First-principles data

- a single Fe adatom on graphene: r2SCAN+rVV10 (remark: functionals disagree on its spin) shortest adatom–C bond length at the global-minimum site 2.39 Å, elevation above the unadsorbed surface's outermost atom at the energetically lowest site 1.94 Å, Bader charge at the preferred adsorption site 0.33 e, abs(ms) of the adatom from Hirshfeld partitioning, lowest-energy adsorption site 4.01 μB
- isolated Cu adatom on the bare TiC(100) surface: r2SCAN+rVV10 nearest-neighbour distance to C at the saddle point for the most facile hop 2.01 Å, adatom height at the transition state of the easiest hop, relative to the clean surface's outermost atom 1.65 Å, Bader partial charge at the lowest-barrier hop's transition state 0.27 e, adatom spin moment magnitude (Hirshfeld) at the lowest-barrier hopping saddle point 0.00 μB
- isolated Cu adatom on the bare TaC(100) surface: r2SCAN+rVV10 shortest adatom–C bond length at the global-minimum site 1.92 Å, elevation above the unadsorbed surface's outermost atom at the energetically lowest site 1.78 Å, Bader charge at the preferred adsorption site -0.10 e, abs(ms) of the adatom from Hirshfeld partitioning, lowest-energy adsorption site 0.00 μB